Simulation summary

tetragonal MgCuIn4 (I4/mcm), Mg-site Li, 1 in every 4 substituted by SevenNet-l3i5 (machine-learned potential) => substitutional energy -0.42 eV
cubic Mg2LaAg (F-43m), La-site Y, 1 in every 8 substituted by r2SCAN meta-GGA => substitutional energy 0.10 eV
HfRhNiZn (I-4m2), Zr substituting for Hf, 1 in 8 by MACE-MPA-0 (machine-learned potential) => substitutional energy 0.20 eV
monoclinic Ag3BiTe4 (C2/m), Te-site S (next to 4 Ag and 2 Bi), 1 in every 12 substituted by r2SCAN meta-GGA => substitutional energy -0.02 eV
triclinic Ta2WSnS8 (P1), S-site Se (site 4 of 8), 1 in every 16 substituted by optB88-vdW (remark: doubtful: it includes the strain energy of another functional's geometry) => substitutional energy 0.51 eV
Na5BrI4 (I4/mmm), S substituting for I (site 2 of 2), 1 in 12 by DFT (PBEsol) => substitutional energy 2.61 eV
tetragonal In7GaAs8 (I-4m2), In-site Sn (site 3 of 3), 1 in every 14 substituted by SevenNet-l3i5 (machine-learned potential) => substitutional energy 0.54 eV
orthorhombic Ca2Ag3AlSn4 (C222), Sn-site Pb (site 3 of 3), 1 in every 12 substituted by PET-OMat-S (machine-learned potential) => substitutional energy 0.57 eV
tetragonal yttrium vanadate (I41/amd), vanadium-site Ga, 1 in every 8 substituted by r2SCAN+rVV10 => substitutional energy 7.94 eV
orthorhombic ScCo4Al8 (Immm), Al-site Pb (next to 5 Al, 4 Co and 1 Sc), 1 in every 16 substituted by HSE06 hybrid DFT => substitutional energy 1.84 eV
orthorhombic TlCuHfSe3 (Cmcm), Cu-site Zn, 1 in every 6 substituted by MACE-MPA-0 (machine-learned potential) => substitutional energy -0.52 eV
TiAl3-type Pd3In, In-site Hg, 1 in every 8 substituted by DFT (PBEsol) => substitutional energy 1.12 eV
trigonal Rh2Pt (P-3m1), Pt-site Al, 1 in every 9 substituted by MACE-MPA-0 (machine-learned potential) => substitutional energy -2.29 eV
Cd4GeSe6 (Cc), Li substituting for Cd (site 2 of 4), 1 in 16 by r2SCAN meta-GGA => substitutional energy 0.16 eV
triclinic Zr4N3 (P-1), N-site P (site 1 of 2), 1 in every 12 substituted by DFT (PBEsol) => substitutional energy 2.63 eV
D03 Fe3Ga (Fm-3m), Pd substituting for Fe (next to 8 Fe), 1 in 24 by MACE-MPA-0 (machine-learned potential) => substitutional energy 0.57 eV
HgO (P3221), Co substituting for Hg, 1 in 12 by DFT-LDA (remark: doubtful: it includes the strain energy of another functional's geometry) => substitutional energy 0.24 eV
cubic Hf6InSb (Pm-3), Sb-site Bi, 1 in every 4 substituted by HSE06 hybrid DFT (remark: doubtful: it includes the strain energy of another functional's geometry) => substitutional energy 0.83 eV
trigonal titanium disilicide (P3212), Si-site Li, 1 in every 18 substituted by r2SCAN meta-GGA => substitutional energy 1.66 eV
tetragonal TiMoC (I41md), Mo-site W, 1 in every 10 substituted by MACE-MPA-0 (machine-learned potential) => substitutional energy 0.13 eV
tetragonal Zr3Nb3C2N4 (P4mm), Nb-site Ta (site 1 of 3), 1 in every 12 substituted by r2SCAN meta-GGA => substitutional energy 0.11 eV
orthorhombic LiZnCl3 (Cmc21), Zn-site Ga, 1 in every 6 substituted by HSE06+D3(BJ) (remark: doubtful: it includes the strain energy of another functional's geometry) => substitutional energy 1.84 eV
A15 triniobium aluminide (Pm-3n), Nb-site As, 1 in every 24 substituted by AM05 (remark: doubtful: it includes the strain energy of another functional's geometry) => substitutional energy -0.64 eV
tetragonal TiCo2Al2 (I4/mmm), Al-site Sn, 1 in every 10 substituted by PET-OMat-S (machine-learned potential) => substitutional energy 0.93 eV